Computed values

Sb2Te3 (P-3m1, No. 164), temperature: 600, bands: hse06, carriers: electrons, doping: 19
functional: AMSET without the carriers' screening of phonons (r2SCAN's bands fitted to HSE06's, with spin-orbit coupling)
share of polar phonons in the pure crystal's scattering of electrons at 600 K: 88 %
rate at which polar phonons scatter electrons in the pure crystal at 600 K: 44.7 per ps
conductivity with 10¹⁹ electrons per cm³ at 600 K by AMSET: 239 S/cm
Seebeck coefficient with 10¹⁹ electrons per cm³ at 600 K by AMSET: -235 μV/K

BaNb2O6 (P4/mmm)
functional: r2SCAN meta-GGA
energy of formation: -3.1 eV/atom

NiGeO3 (C2/m, No. 12)
functional: r2SCAN+U
bulk modulus: 153 GPa

Sr6PbFe4O10Br4Cl2 (P-4m2, No. 115), carriers: holes
functional: HSE06 hybrid DFT
remark: without spin-orbit coupling
hole mass in HSE06, in the lightest direction: 0.28 mₑ
assured density-of-states mass of the holes in HSE06: 0.77 mₑ
complexity factor of the holes in HSE06: 2.5
assured complexity factor of the holes in HSE06: 2.5
least vertical distance from the holes' band to the next, near its edge, in HSE06: 1.14 eV

Ca3Sc4O8 (R-3m, No. 166)
functional: r2SCAN meta-GGA
shear modulus: 95 GPa
Young's modulus: 232 GPa

(110)-oriented TlAlGeSiO6 surface (I41/a, No. 88)
functional: r2SCAN meta-GGA
surface energy: 1.2 J/m2

Lu4C3 (I-43d, No. 220)
functional: r2SCAN meta-GGA
volume: 16 Å³/atom

HfGe2 (Fddd, No. 70)
functional: r2SCAN meta-GGA
calculated band gap: 0.0 eV
observed: HfGe2 (Cmcm): band gap = 0 eV (a metal, no gap)